1. 4H-silicon carbide, zinc substitutional on silicon, 4H, hexagonal silicon site, -2 charge state, defect density 1e20 cm⁻³, electron-phonon scattering neglected, isotropic average: r2SCAN + T-matrix and Boltzmann transport (remark: this method missed its lab check on dopants that give free carriers; the defect's scattering is probably a little low) lattice thermal conductivity at 200 K 359 W/(m K), lattice thermal conductivity at 400 K 146 W/(m K), lattice thermal conductivity at 600 K 97.6 W/(m K)
2. diamond cubic silicon (space group #227), substitutional chromium dopant, charge q = 0, 2S = 2, n_def = 1×10²⁰ cm⁻³: r2SCAN + T-matrix and Boltzmann transport (remark: this method missed its lab check; leaves out scattering by the defect's spin or reorientation) lattice thermal conductivity at 200 K 126 W/(m K), lattice thermal conductivity at 400 K 65.6 W/(m K), lattice thermal conductivity at 600 K 45.5 W/(m K)
3. wurtzite gallium(III) nitride, hydrogen substitutional on nitrogen, q = 0, H displaced into an interstitial–vacancy-like geometry, n_def = 1 × 10²⁰ cm⁻³, isotropic average: PBEsol (partly with r2SCAN force constants) + T-matrix and Boltzmann transport (remark: the same calculation in r2SCAN missed its lab check; from a small supercell, whose images affect the defect strongly) lattice thermal conductivity at 200 K 106 W/(m K), lattice thermal conductivity at 400 K 65.4 W/(m K), lattice thermal conductivity at 600 K 49.4 W/(m K)
4. cubic gallium(III) arsenide, vacancy on As's site, charge state +1, free-carrier scattering neglected, defect concentration 1 × 10²⁰ cm⁻³: HSE06 (partly with r2SCAN force constants) + T-matrix and Boltzmann transport (remark: the same calculation in r2SCAN missed its lab check on dopants that give free carriers; the defect's scattering is probably a little low; a lower structure may have been missed; this charge state may not be the stable one) lattice thermal conductivity at 200 K 21.9 W/(m K), lattice thermal conductivity at 400 K 13.9 W/(m K), lattice thermal conductivity at 600 K 10.4 W/(m K)
5. zinc blende Ge0.5Si0.5, hafnium substitutional on germanium, modeled as ordered, 1 x 10^20 uncharged defects per cm^3, with off-centering of the hafnium atom: r2SCAN + T-matrix and Boltzmann transport (remark: this method missed its lab check; the real, disordered material conducts heat much less well) lattice thermal conductivity at 200 K 37.5 W/(m K), lattice thermal conductivity at 400 K 23.8 W/(m K), lattice thermal conductivity at 600 K 18.8 W/(m K)
6. beta-gallium(III) oxide, fluorine substitutional on oxygen, O_3c site (2 oct. Ga nearest neighbors), charge +1 e, defect conc. 1E20/cm³, w/o free-carrier scattering, directional avg.: PBEsol (partly with r2SCAN force constants) + T-matrix and Boltzmann transport (remark: the same calculation in r2SCAN missed its lab check on dopants that give free carriers; the defect's scattering is probably a little low) lattice thermal conductivity at 200 K 26.0 W/(m K), lattice thermal conductivity at 400 K 11.7 W/(m K), lattice thermal conductivity at 600 K 7.62 W/(m K)
7. cubic boron nitride (space group #216), phosphorus substitutional on boron, charge state 0, 1×10²⁰ defects per cm³: r2SCAN + T-matrix and Boltzmann transport (remark: this method missed its lab check) lattice thermal conductivity at 200 K 707 W/(m K), lattice thermal conductivity at 400 K 295 W/(m K), lattice thermal conductivity at 600 K 240 W/(m K)
8. zinc-blende BP (space group F-43m), C on B's site, charge +1, no free-carrier scattering, 1e20 defects/cm³: HSE06 (partly with r2SCAN force constants) + T-matrix and Boltzmann transport (remark: the same calculation in r2SCAN missed its lab check on dopants that give free carriers) lattice thermal conductivity at 200 K 940 W/(m K), lattice thermal conductivity at 400 K 338 W/(m K), lattice thermal conductivity at 600 K 205 W/(m K)
9. w-indium(III) nitride, oxygen substitutional on nitrogen, q = +1, defect density 1×10²⁰ cm⁻³, without phonon-carrier scattering, orientational average: r2SCAN + T-matrix and Boltzmann transport (remark: this method missed its lab check on dopants that give free carriers; the defect's scattering is probably a little low) lattice thermal conductivity at 200 K 155 W/(m K), lattice thermal conductivity at 400 K 70.4 W/(m K), lattice thermal conductivity at 600 K 44.0 W/(m K)
10. wurtzite ZnO (space group P63mc), F on O's site, charge +1, no free-carrier scattering, 1e20 defects/cm³, averaged over directions: PBEsol (partly with r2SCAN force constants) + T-matrix and Boltzmann transport (remark: the same calculation in r2SCAN missed its lab check on dopants that give free carriers; the defect's scattering is probably a little low) lattice thermal conductivity at 200 K 62.0 W/(m K), lattice thermal conductivity at 400 K 27.9 W/(m K), lattice thermal conductivity at 600 K 17.2 W/(m K)
11. bixbyite In2O3 (space group Ia-3), Ag on In's site, C2-symmetric In site, neutral, 1e20 defects/cm³: PBEsol (partly with r2SCAN force constants) + T-matrix and Boltzmann transport (remark: the same calculation in r2SCAN missed its lab check; the change in the bonds probably reaches beyond the atoms calculated) lattice thermal conductivity at 200 K 20.3 W/(m K), lattice thermal conductivity at 400 K 8.87 W/(m K), lattice thermal conductivity at 600 K 5.94 W/(m K)
12. diamond-cubic germanium (space group #227), substitutional phosphorus dopant, charge state +1, free-carrier scattering neglected, defect concentration 1 × 10²⁰ cm⁻³: HSE06 (partly with r2SCAN force constants) + T-matrix and Boltzmann transport (remark: the same calculation in r2SCAN missed its lab check on dopants that give free carriers) lattice thermal conductivity at 200 K 88.4 W/(m K), lattice thermal conductivity at 400 K 43.6 W/(m K), lattice thermal conductivity at 600 K 28.7 W/(m K)
13. w-aluminum nitride, phosphorus substitutional on nitrogen, q = +1, spin 1/2, defects at 1×10²⁶ m⁻³, phonon-electron scattering omitted, mean over crystal directions: PBEsol (partly with r2SCAN force constants) + T-matrix and Boltzmann transport (remark: the same calculation in r2SCAN missed its lab check on dopants that give free carriers; the defect's scattering is probably a little low; leaves out scattering by the defect's spin or reorientation; sensitive to a small gap between the defect's levels) lattice thermal conductivity at 200 K 118 W/(m K), lattice thermal conductivity at 400 K 77.7 W/(m K), lattice thermal conductivity at 600 K 59.1 W/(m K)
14. periclase (magnesia), carbon substitutional on magnesium, 1 × 10²⁰ defects per cm³ in the -2 charge state, 2 unpaired spins each, carbon displaced to an interstitial-like position next to its vacated site, excluding scattering by free carriers: PBEsol (partly with r2SCAN force constants) + T-matrix and Boltzmann transport (remark: the same calculation in r2SCAN missed its lab check on dopants that give free carriers; the defect's scattering is probably a little low; leaves out scattering by the defect's spin or reorientation) lattice thermal conductivity at 200 K 40.5 W/(m K), lattice thermal conductivity at 400 K 25.5 W/(m K), lattice thermal conductivity at 600 K 18.1 W/(m K)
15. C (space group Fd-3m), Bi on C's site, charge +1, no free-carrier scattering, 1e20 defects/cm³: PBEsol (partly with r2SCAN force constants) + T-matrix and Boltzmann transport (remark: the same calculation in r2SCAN missed its lab check on dopants that give free carriers; from a small supercell, whose images affect the defect strongly) lattice thermal conductivity at 200 K 444 W/(m K), lattice thermal conductivity at 400 K 413 W/(m K), lattice thermal conductivity at 600 K 383 W/(m K)
16. zinc-blende AlP (space group F-43m), Be on Al's site, charge -1, no free-carrier scattering, 1e20 defects/cm³: r2SCAN + T-matrix and Boltzmann transport (remark: this method missed its lab check on dopants that give free carriers; the defect's scattering is probably a little low) lattice thermal conductivity at 200 K 134 W/(m K), lattice thermal conductivity at 400 K 60.3 W/(m K), lattice thermal conductivity at 600 K 38.7 W/(m K)
17. α-aluminum oxide (space group #167), sulfur substitutional on oxygen, charge state 0, defect concentration 1×10²⁰ cm⁻³, orientational average: r2SCAN + T-matrix and Boltzmann transport (remark: this method missed its lab check) lattice thermal conductivity at 200 K 59.7 W/(m K), lattice thermal conductivity at 400 K 24.1 W/(m K), lattice thermal conductivity at 600 K 15.9 W/(m K)
18. zinc blende gallium(III) phosphide (space group #216), chlorine substitutional on phosphorus, charge state +2, free-carrier scattering neglected, defect concentration 1 × 10²⁰ cm⁻³: r2SCAN + T-matrix and Boltzmann transport (remark: this method missed its lab check on dopants that give free carriers; the defect's scattering is probably a little low) lattice thermal conductivity at 200 K 52.2 W/(m K), lattice thermal conductivity at 400 K 28.9 W/(m K), lattice thermal conductivity at 600 K 20.7 W/(m K)
19. monoclinic hafnia (space group #14), sodium substitutional on hafnium, q = -3, defect density 1×10²⁰ cm⁻³, without phonon-carrier scattering, orientational average: r2SCAN + T-matrix and Boltzmann transport (remark: this method missed its lab check on dopants that give free carriers; the defect's scattering is probably a little low; the host's anharmonic force constants fit less well than usual) lattice thermal conductivity at 200 K 14.9 W/(m K), lattice thermal conductivity at 400 K 8.05 W/(m K), lattice thermal conductivity at 600 K 5.70 W/(m K)
20. monoclinic ZrO2 (space group P21/c), Ga on Zr's site, charge -1, no free-carrier scattering, 1e20 defects/cm³, averaged over directions: PBEsol (partly with r2SCAN force constants) + T-matrix and Boltzmann transport (remark: the same calculation in r2SCAN missed its lab check on dopants that give free carriers; the defect's scattering is probably a little low; the host's anharmonic force constants fit less well than usual) lattice thermal conductivity at 200 K 13.8 W/(m K), lattice thermal conductivity at 400 K 7.13 W/(m K), lattice thermal conductivity at 600 K 5.05 W/(m K)
21. ZnInGaO4 (space group R3m), Na on Ga's site, ordered model, charge -2, no free-carrier scattering, 1e20 defects/cm³, averaged over directions: HSE06 (partly with r2SCAN force constants) + T-matrix and Boltzmann transport (remark: the same calculation in r2SCAN missed its lab check on dopants that give free carriers; the defect's scattering is probably a little low; the real, disordered material conducts heat much less well) lattice thermal conductivity at 200 K 35.7 W/(m K), lattice thermal conductivity at 400 K 15.9 W/(m K), lattice thermal conductivity at 600 K 10.3 W/(m K)
22. wurtzite beryllia, nitrogen substitutional on oxygen, q = -1, defect density 1×10²⁰ cm⁻³, without phonon-carrier scattering, orientational average: HSE06 (partly with r2SCAN force constants) + T-matrix and Boltzmann transport (remark: the same calculation in r2SCAN missed its lab check on dopants that give free carriers; the defect's scattering is probably a little low; the change in the bonds probably reaches beyond the atoms calculated) lattice thermal conductivity at 200 K 599 W/(m K), lattice thermal conductivity at 400 K 225 W/(m K), lattice thermal conductivity at 600 K 138 W/(m K)
23. B3 aluminum antimonide, interstitial hydrogen, charge state -1, free-carrier scattering neglected, defect concentration 1 × 10²⁰ cm⁻³: r2SCAN + T-matrix and Boltzmann transport (remark: this method missed its lab check on dopants that give free carriers; the defect's scattering is probably a little low) lattice thermal conductivity at 200 K 37.6 W/(m K), lattice thermal conductivity at 400 K 21.8 W/(m K), lattice thermal conductivity at 600 K 15.6 W/(m K)
24. gallium antimonide-I, phosphorus substitutional on gallium, charge state 0, 1×10²⁰ defects per cm³: PBEsol (partly with r2SCAN force constants) + T-matrix and Boltzmann transport (remark: the same calculation in r2SCAN missed its lab check; rough, as its electronic state depends on the k-points; the host's gap nearly or wholly closes in this functional; the force constants are rough) lattice thermal conductivity at 200 K 14.9 W/(m K), lattice thermal conductivity at 400 K 8.84 W/(m K), lattice thermal conductivity at 600 K 6.23 W/(m K)